MN15-L run on Hf₆CoZn₂ (P6̄2m, No. 189) finished: average DOS within approximately ±0.4 eV of the Fermi level = 1.090 states/eV per atom
DFT (r2SCAN) run on CaNi₄Si₆ (I4̄2m, No. 121) finished: average DOS within approximately ±0.4 eV of the Fermi level = 0.322 states/eV per atom
hybrid DFT (HSE06) run on Co₂Pd₄Ni₅ (C2/m, No. 12) (remark: doubtful: the cells may be in different spin or electronic states, so their differences needn't come from the stated change) finished: average DOS within approximately ±0.4 eV of the Fermi level = 0.329 states/eV per atom, spin polarisation in the vicinity of the Fermi level = -31.68 %
AM05 run on Ta₃NbC₂N₂ (P3m1, No. 156) finished: average DOS within approximately ±0.4 eV of the Fermi level = 0.582 states/eV per atom
DFT (r2SCAN) run on Sc₈S (P6̄2m, No. 189) finished: average DOS within approximately ±0.4 eV of the Fermi level = 1.044 states/eV per atom
DFT (PBEsol) run on ZrMnGa₅ (P4/mmm, No. 123) finished: average DOS within approximately ±0.4 eV of the Fermi level = 0.530 states/eV per atom, spin polarisation in the vicinity of the Fermi level = -29.56 %, largest local magnetic moment (spin contribution) = 1.070 μ_B
DFT (r2SCAN) run on V₂B₃ (Cmcm, No. 63) finished: average DOS within approximately ±0.4 eV of the Fermi level = 0.378 states/eV per atom
HSEsol run on Ti₂NbCo₃ (Imma, No. 74), neutral Ti-on-Nb antisite defect, periodic cell with 24 atoms finished: average DOS within approximately ±0.4 eV of the Fermi level = 0.415 states/eV per atom
DFT (r2SCAN) run on YSc2InN (P2/m), Ti substituting for Sc, 1 in 12 finished: average DOS within approximately ±0.4 eV of the Fermi level = 0.517 states/eV per atom
hybrid DFT (HSE06) run on Y2Sc2CSb2 (I4/mmm) finished: average DOS within approximately ±0.4 eV of the Fermi level = 0.616 states/eV per atom
DFT (LDA) run on ZrCoZnIn (F4̄3m, No. 216), neutral In-on-Zn antisite defect, periodic cell with 32 atoms finished: average DOS within approximately ±0.4 eV of the Fermi level = 0.422 states/eV per atom
BEEF-vdW run on Y₄Cd₄AlGa₃ (Imm2, No. 44) finished: average DOS within approximately ±0.4 eV of the Fermi level = 0.572 states/eV per atom
DFT (PBEsol) run on Al (I4/mmm), Pb substituting for Al, 1 in 36 finished: average DOS within approximately ±0.4 eV of the Fermi level = 0.400 states/eV per atom
hybrid DFT (HSE06) run on ScZr₁₂Al₃ (P4/mmm, No. 123), neutral Zr vacancy defect (site 1 of 5), periodic cell with 32 atoms finished: average DOS within approximately ±0.4 eV of the Fermi level = 0.847 states/eV per atom
r²SCAN+SOC run on ordered Hf₂.₅Ti₂.₅Ge₃ (Amm2, No. 38), neutral Ge vacancy defect (site 3 of 4), periodic cell with 32 atoms finished: average DOS within approximately ±0.4 eV of the Fermi level = 0.673 states/eV per atom
r²SCAN+rVV10 run on TiTaCo₃Cu (R3m, No. 160) finished: average DOS within approximately ±0.4 eV of the Fermi level = 1.222 states/eV per atom
optB88-vdW run on HfTi₂Ge₂ (P4/mbm, No. 127), neutral C interstitial defect, periodic cell with 30 atoms finished: average DOS within approximately ±0.4 eV of the Fermi level = 0.663 states/eV per atom
optB88-vdW run on La₄Pt₃Ag (Pmm2, No. 25) finished: average DOS within approximately ±0.4 eV of the Fermi level = 0.780 states/eV per atom
rVV10 run on NbMo₂Se₂Te₄ (P3m1, No. 156) finished: average DOS within approximately ±0.4 eV of the Fermi level = 0.539 states/eV per atom
DFT (PBEsol) run on Ga₄AlN₂As₃ (R3m, No. 160) (remark: doubtful: it relaxed to a cell whose proportions differ from the given one's by over 8%) finished: average DOS within approximately ±0.4 eV of the Fermi level = 0.087 states/eV per atom
MS-B86bl run on ordered PtSe₁.₈Te₀.₂ (P3m1, No. 156), neutral Se-on-Pt antisite defect (site 3 of 5), periodic cell with 60 atoms finished: average DOS within approximately ±0.4 eV of the Fermi level = 0.247 states/eV per atom
DFT (PBEsol) run on Y₂Ir₄RhB₄ (Fmmm, No. 69), Ni-on-Ir substitution (site 1 of 2), 1 out of 12 finished: average DOS within approximately ±0.4 eV of the Fermi level = 0.339 states/eV per atom
r²SCAN+SOC run on ruthenium monosulfide, neutral Ru vacancy defect in a sheet, periodic cell with 36 atoms finished: average DOS within approximately ±0.4 eV of the Fermi level = 0.314 states/eV per atom
DFT (LDA) run on 2H-tantalum disulphide, Gd-on-Ta substitution, x_Gd = 25% finished: average DOS within approximately ±0.4 eV of the Fermi level = 0.775 states/eV per atom, spin polarisation in the vicinity of the Fermi level = -2.73 %, net spin magnetization integrated over the cell = 7.241 μ_B, largest local magnetic moment (spin contribution) = 7.201 μ_B